Simulation summary

At the GGA-PBEsol level, a substitutional Te impurity at the S site (next to 2 Cu and 2 Ge) in orthorhombic Cu2GeS3 (copper germanium sulfide) [Imm2] (1/15 substitution) shows a DOS near E_F (about ±0.4 eV) of 0.130 states/eV per atom.

At the HSE level, a substitutional C impurity at the P site (site 1 of 3) in monoclinic Ga6Al2N5P3 [Pm] (1/6 substitution) shows a calculated energy gap between occupied and unoccupied states of 0.000 eV.

Experiment gives bulk LaRhSi (cubic, P213) a band gap of 0 eV (a metal, no gap). According to HSE, the (001) face of cubic lanthanum rhodium silicide LaRhSi [P213] (12.7-Å-thick slab) has a calculated electronic band gap of 0.0 eV.

According to r²SCAN+D3(BJ), a neutral S-on-Se antisite (site 2 of 2) in monoclinic In3Se2S [C2/m] (36-atom host supercell, chemical potentials taken from the elemental phases) has an E_f of -0.2 eV.

At the HISS level, the (001) face of orthorhombic hafnium zirconium copper silicide HfZrCuSi4 [Cmcm] (7.3-Å-thick slab) shows a calculated electronic band gap of 0.0 eV.

At the TPSS level, an ultrathin sheet of orthorhombic PtS2 (platinum disulfide) [Pbca] (number of layers: 3) shows a valence band maximum below the vacuum level of 5.3 eV.

According to r²SCAN+rVV10, the (0001) face of trigonal Fe7Co2 intermetallic [P-3m1] (21.8-Å-thick slab) has a total magnetic moment per atom of 2.5 μB/atom.

According to LDA, monoclinic V6Mo2Mn intermetallic [C2/m] has a DOS near E_F (about ±0.2 eV) of 0.984 states/eV per atom.

According to GGA-PBEsol, Ag substituting for Te (site 2 of 5) in Ga7Te10 [R32] (1 in 20) has a calculated widest DOS gap near the Fermi level E_F of 0.459 eV and a calculated energy gap between occupied and unoccupied states of 0.000 eV.

At the HSE level, orthorhombic aluminum manganese tungsten oxide Al2MnWO8 [Cmmm] shows a calculated widest DOS gap near the Fermi level E_F of 1.915 eV, a calculated energy gap between occupied and unoccupied states of 1.915 eV and a maximum spin magnetic moment on a single atom of 2.921 μ_B.

According to PBEsol+SOC, a substitutional Re impurity at the Mg site in antifluorite magnesium germanide (1/16 substitution) has a largest orbital moment magnitude on any atom of 0.168 μ_B.

At the GGA-PBEsol level, the (100) face of orthorhombic ordered InP0.5As0.5 [Pmn21] (4.2-Å-thick slab) shows an EA of 3.6 eV.

At the HSE03 level, triclinic In6GaAs3Sb4 [P1] shows a calculated energy gap between occupied and unoccupied states of 0.000 eV.

According to SOGGA, Bi substituting for Te (site 2 of 3) in a sheet of Mo2STe3 (1 in 18) (remark: doubtful) has an electron work function of 5.1 eV.

According to MACE-MPA-0 (machine-learned potential), monoclinic KScSeS [C2/m] has a ΔH_f of -1.7 eV/atom.

According to PET-MAD-S 1.6 (machine-learned potential), Hf3ZrRe8 [P3m1] has a VRH shear modulus G of 50.90 GPa, a Young's modulus E in the Hill approximation of 138.8 GPa, a highest Gamma-point phonon wavenumber of the calculated cell of 227.8 cm^-1, a mixing enthalpy with respect to P63/mmc HfRe2 and P63/mmc ZrRe2 of 1.390 meV atom⁻¹, a Poisson's ratio (Voigt–Reuss–Hill average) of 0.363 and an aggregate compressional wave velocity V_P of 3.724 km/s.

According to r²SCAN, trigonal barium strontium bromide Ba2SrBr6 [P31m] has a lattice constant a of 8.493 Å and a c of 4.707 Å.

At the PET-OMat-S (machine-learned potential) level, orthorhombic HfTi2Pt2NiAl3 [Amm2] (remark: doubtful: the cell and its end members may not have kept one structure) shows a mixing enthalpy with respect to P-62m Hf3Pt2NiAl3 and P-62m Ti3Pt2NiAl3 of 9.209 meV atom⁻¹.

According to GGA-PBEsol, the (001) face of orthorhombic strontium copper sulfide SrCuS2 [Cmcm] (9.0-Å-thick slab) has a valence band maximum below the vacuum level of 4.7 eV.

According to GGA-PBEsol, the (110) surface of SnSiGe2 [Imm2] (11.8 Å film, hydrogen-capped) has an EA of 3.6 eV.

At the GGA-PBEsol level, triclinic C16N8H48BrCl3 [P1] (remark: doubtful: the cell isn't fully relaxed) shows a VRH shear modulus G of 5.23 GPa, a Young's modulus E in the Hill approximation of 13.39 GPa, a highest Gamma-point phonon wavenumber of the calculated cell of 3223 cm^-1, a mixing enthalpy with respect to P21/c C4N2H12Br and P21/c C4N2H12Cl of 0.186 meV atom⁻¹, a Poisson's ratio (Voigt–Reuss–Hill average) of 0.279 and an aggregate compressional wave velocity V_P of 3.546 km/s.

At the r²SCAN level, the (110) face of tetragonal Ta3W2Ru intermetallic [P4/mmm] (9.0-Å-thick slab) shows a surface energy of 3.1 J m-2.

At the HISS+SOC level, the (110) surface of MgYHgTl [F-43m] (12.7 Å film) shows a calculated electronic band gap of 0.0 eV.

At the SCAN level, tetragonal rubidium palladium hydride Rb2PdH2 [I4/mmm] shows a calculated electronic band gap of 1.3 eV.